Simulation summary

compound & symmetry & method & remark & ⟨dNN⟩ (Au site, 4-fold coordination) [Å] \\
\hline
monoclinic AuB3P3 & Pm, monoclinic & GGA-PBE & doubtful & 2.261 \\
monoclinic Au3AlGa2S3Se3 & Cm, monoclinic & r²SCAN+D3(BJ) & - & 2.657 \\
monoclinic NaAuO2 & C2/m, monoclinic & GGA-PBE & - & 2.033 \\